Calculated properties

[rev-vdW-DF2] an adlayer of SiF on W(110), 1.14 nm² cell (remark: a forced packing, past saturation): work function (14.1 per nm²) = 6.25 eV, mean Bader charge per adsorbate (14.1 per nm²) = -0.11 e
[r2SCAN+rVV10] pseudomorphic Re on V(110), 1 monolayer (remark: the slab's magnetism may be an artefact): work function = 4.86 eV, shortest distance from the first layer to substrate V = 2.53 Å, Bader charge per atom of the first layer = -0.45 e, magnitude of the top layer's Hirshfeld spin moment per atom = 0.00 μB, top layer's d-band centre relative to the Fermi level = -0.97 eV
[r2SCAN+rVV10] clean Al(110) surface after uptake of 2.2 I atoms/nm², 0.90 nm² cell (remark: this method missed its lab check on level shifts): work function = 4.34 eV, change in work function from the unmodified surface = 0.16 eV
[rev-vdW-DF2] adsorbed SiCl on the (111) surface of molybdenum, 1.2 nm² cell (remark: at best metastable in rev-vdW-DF2): work function (9.2 per nm²) = 5.53 eV, mean Bader charge per adsorbate (9.2 per nm²) = -0.29 e, work function (11.6 per nm²) = 5.47 eV, mean Bader charge per adsorbate (11.6 per nm²) = -0.19 e
[r2SCAN+rVV10] Ru grown pseudomorphically on Nb(100), 3 monolayers: work function = 4.19 eV, shortest distance from the first layer to substrate Nb = 2.72 Å, Bader charge per atom of the first layer = -0.63 e, magnitude of the top layer's Hirshfeld spin moment per atom = 0.99 μB, top layer's d-band centre relative to the Fermi level = -1.37 eV
[r2SCAN meta-GGA] TiSi₂ (No. 70), free-standing (010) nanofilm (thickness 1.85 nm), with a the shortest axis and c the longest, 27 atomic layers, both faces Si-terminated and cut 0.72 Å above the next Ti layer (remark: this method missed its lab check on elements' work functions): work function = 4.52 eV
[RPBE on rescaled r2SCAN geometries] NbAs (No. 109), free-standing (001) nanofilm (thickness 1.77 nm), 12 atomic layers, unlike faces with the top one Nb-terminated, with 8.3 F atoms/nm² adsorbed in an ordered layer on the top face (remark: this method missed its lab check on elements' work functions): work function (mean of the top and bottom faces) = 5.27 eV
[RPBE//r2SCAN+rVV10] initially bare NiSi(010), in the setting Pnma, whose b is the shortest axis, after adsorbing 14.2 Br per nm², 1.13 nm² cell (remark: a rebuilt layer, which a real surface needn't reach; the starting surface has a lower form): work function = 5.48 eV, change in work function from the unmodified surface = 0.93 eV